Within AM05, Pd2PtSc (space group #123) (at 15 GPa) is found to have a density of states within about 0.2 eV of the Fermi energy of 0.718 states/eV per atom and a mean carrier speed at the Fermi energy of 3.713 10⁵ m/s. Within r²SCAN, ordered In0.25Al0.75Sb0.5As0.5 (space group #8) (-1.6% biaxial strain in the (010) plane) (remark: without LO-TO splitting) is found to have a highest Γ-point phonon frequency of 367 cm-1. Mn2O6Zr (space group #162) (at 7.5 GPa) was studied in GGA-PBEsol (remark: not the ground state), where its V/N equals 9.9 Å3/atom. ordered Ni2Ge0.5Si0.5 (space group #123) was studied in LDA, where its density of states within about 0.2 eV of the Fermi energy equals 0.403 states/eV per atom. ordered In0.375Ga0.625P0.25As0.75 (space group #160) (-0.8% biaxial strain in the (0001) plane) was studied in CAM-B3LYP, where its calculated band-gap energy equals 2.99 eV. O6Ra2SnZr (space group #225) (-1% biaxial strain in the (001) plane) was studied in GGA-PBEsol (remark: without LO-TO splitting), where its highest Γ-point phonon frequency equals 749 cm-1. Within PET-MAD-S 1.6 (machine-learned potential), CdPbSSe (space group #160) is found to have a ΔE_f of -0.69 eV/atom. Within HSE, Ti2RhPtZn2 (space group P-6m2) is found to have a bulk modulus of 171 GPa.